First-principles data

Cs3Zr2Br9 (R3m) by HSE06 => theoretical bandgap energy 1.43 eV
B6Ba3O16Si2 (P-1) by evGW0 => theoretical bandgap energy 9.02 eV
KLaPdO4 (P4/nmm) by HSE06 => theoretical bandgap energy 0.00 eV
NbS4Tl3 (I-43m) by HSE06 => theoretical bandgap energy 3.18 eV; vs lab value: optical gap = 2.5 eV (optical transmittance edge)
I2Mg (Fd-3m) by HSE06 => theoretical bandgap energy 4.22 eV
α-SnSe (Pnma) by DD-RSH-CAM with spin-orbit coupling => theoretical bandgap energy 0.94 eV; vs lab value: band gap = 0.9 eV (orthorhombic)
Br2I2Th (Imma) by an optimally tuned hybrid with spin-orbit coupling => theoretical bandgap energy 4.12 eV
AgCl6Cs2Rh (Fm-3m) by PBE => theoretical bandgap energy 0.50 eV
wurtzite FLi (P63mc) by PBE0 => theoretical bandgap energy 10.72 eV; vs lab value: FLi (Fm-3m): band gap = 13.6 eV (direct, at zone centre)
AuK3Sn4 (Pmmn) by r2SCAN => theoretical bandgap energy 0.62 eV
BaCaSi (Pnma) by r2SCAN+rVV10 => theoretical bandgap energy 0.40 eV
Sn2IF3 (Cmcm) by DD-r2SCANH with spin-orbit coupling => theoretical bandgap energy 3.83 eV